Compound  Case  Method  Remark  Result
α-cristobalite SiO₂ (101) slab, Si-CH₃ coverage 4.9 nm⁻²  etch step (*O)3Si(CH3) + HF(g) + HF(g) → (*O)2SiF(CH3) + *OH + HF(g) (HF breaking the Si-O back bond, with a second HF as the proton's relay), 1.63 nm² surface cell  rev-vdW-DF2//r2SCAN+rVV10  not checked against measurements  ΔE_ads of the co-adsorbed reactant pair (negative if favorable) -0.90 eV; relative energy of the separated products (separated reactants = 0) 0.62 eV; ΔE_rxn (separated reactants → separated products, best site found) -0.42 eV; energy of the adsorbed products relative to the separated reactants 0.45 eV
hydroxylated monoclinic-phase HfO₂(001) at 7.6 bridging OH per nm²  reaction O-Zr(NMe2)3* + H2O → O-Zr(NMe2)2(OH)* + HNMe2 (co-reactant's ligand exchange; following O-H* + Zr(NMe2)4 → O-Zr(NMe2)3* + HNMe2; the grafted Zr is bonded to two O and one OH of the surface), 1.06 nm² supercell  HSE06-D3(BJ)//r2SCAN+rVV10  -  theoretical thin-slab band gap including surface states before the reaction 4.03 eV; highest occupied level of the slab relative to the vacuum level before the reaction -5.47 eV; vacuum-aligned lowest empty level of the slab before the surface reaction -1.44 eV; theoretical transition-state bandgap of the thin slab with surface states included 4.49 eV; theoretical energy gap of the reacted thin slab including surface states once any gaseous product has left 4.72 eV; slab HOMO energy vs. vacuum after reaction (any gas-phase product removed) -5.88 eV